DFT results

formula  symmetry  system  theory  E_surf [J/m^2]
Cu4LaSr2O8(021) surface  Cmmm, orthorhombic  -  DFT (r2SCAN)  0.83
Ag2Au3Zn3  P4mm  (102) surface  DFT (r2SCAN)  1.03